{"compound": "Rh", "space_group": "Fm-3m", "system": "randomly placed Cu atoms on Rh sites, 2.9 per 100 lattice sites, atoms at rest, averaged over directions", "method": "LDA + Kubo-Greenwood on PBEsol geometries", "residual resistivity [μΩ cm]": 7.4, "residual resistivity per defect concentration [μΩ cm per % of sites]": 2.6}